Computed values

An O atom (bonded to 1 In, 1 Ga and 2 Zn; 2.87 Å from the defect) at an O vacancy (charge 0; the missing O was bonded to 1 Ga and 3 Zn; nearest metals Zn at 1.7 Å, Ga at 1.8 Å, Zn at 2.2 Å, Zn at 3.3 Å and Zn at 3.5 Å) in low-density amorphous InGaZnO₄ (5.53 g/cm³) was studied in HSE06 on r2SCAN geometries (remark: such values missed their lab check; a learned potential made the glass), where its ¹⁷O quadrupolar coupling constant C_Q equals 2.23 MHz.